Compound, Space group, System, Functional, "Calculated direct gap Eg,dir [eV]", experiment
Mg1 S2 Zn1, "P-4m2, tetragonal", -, r2SCAN, 3.273, -
wurtzite AlP, P63mc, on the lattice of GaP, GW (G0W0 from PBE), 3.464, "unstrained AlP (zincblende, F-43m): smallest direct gap = 3.62 eV (300 K, excitonic gap, photoluminescence)"